Compound & Symmetry & System & Theory & Remark & Computed bandgap energy [eV] \\
\hline
rhombohedral Rb3SbTe3 & R3m, no. 160 & with the lattice vectors of Cs3SbTe3 & GW (G0W0@r2SCAN) & - & 2.40 \\
orthorhombic Al4AsSb3 & Pmm2, no. 25 & - & OFR2 & - & 0.99 \\
tetragonal SrCa2Si & P4/mmm, no. 123 & with the lattice vectors of SrCa2Ga & r2SCAN & - & 0.00 \\
rhombohedral GaAl3PSb3 & R3m, no. 160 & - & HSE06 & doubtful & 0.22 \\
rhombohedral ZrNb3C3 & R3m, no. 160 & at 3 GPa & HSE06 & - & 0.00 \\
orthorhombic Hg3ZnTe4 & Amm2, no. 38 & at 2 GPa & HSE06 & - & 0.48 \\
tetragonal ZrTiZn & I4mm, no. 107 & - & r2SCAN & - & 0.00 \\
trigonal GeSiC & P-3m1, no. 164 & - & HSE12s & - & 0.00 \\
titanite-type CaGe2O5 & C2/c, no. 15 & -1% axial strain in the [010] direction & HSE06 & - & 4.70 \\
rhombohedral ZnSiO3 & R3c, no. 161 & - & PBEsol+U & - & 3.92 \\
monoclinic AsS2 & P2_1, no. 4 & - & rev-vdW-DF2 & - & 1.21 \\
trigonal GaAlBAs3 & P3m1, no. 156 & +3% biaxial strain in (0001), no Poisson relaxation & HSE06 & - & 0.76 \\
tetragonal Ta3CrMo2 & P4/mmm, no. 123 & - & MS-B86bl & - & 0.00 \\
Mg3ZnO4 & P4/nmm & -0.75% biaxial strain in the (001) plane & optB88-vdW & - & 2.73 \\
Mo6N & P-31m & - & optB88-vdW & - & 0.00 \\
CsRb2MgBr5 & Immm & -1.5% biaxial strain in the (100) plane & PBEsol & - & 3.80 \\